Computed values

compound & symmetry & method & remark & energy of mixing from VNi3 and VCu3 in the I4/mmm structure [meV/atom] \\
\hline
tetragonal V2Cu5Ni & P-4m2 & SevenNet-l3i5 (machine-learned potential) & doubtful: the cell and its end members may not have kept one structure & 13.46 \\